{"formula": "KRbMn2F6", "sg": "Fm-3m", "xc": "PET-OMat-S+D3(BJ) (machine-learned potential)", "remark": "not the ground state", "bulk modulus K [GPa]": 62}
{"formula": "TaGa2Al", "sg": "I-4m2", "xc": "r²SCAN", "DOS near E_F (about ±0.2 eV) [states/eV per atom]": 0.125}